Computed values

Sc6IrO12 [R-3] by r2SCAN and HSE06 -> total (electronic + ionic) dielectric constant 24.3
NdEr3S6 [P21/m] by DFT (r2SCAN) -> total (electronic + ionic) dielectric constant 15.5
U3O8(OH)2 [P-1] by DFT (r2SCAN) -> total (electronic + ionic) dielectric constant 11.8
SrCd2P2 [P-3m1] by DFT (r2SCAN) -> total (electronic + ionic) dielectric constant 18.4